Calculated properties

When TaNb2 [Fd-3m] is calculated with PET-OMAD-S (machine-learned potential), the formation energy from the elements is 0.16 eV/atom.
We ran DFT-LDA on MgNbPt$_{2}$ [P4/mmm] (remark: without LO-TO splitting) and found that its ω$_{max}$(Γ) is 310 1/cm.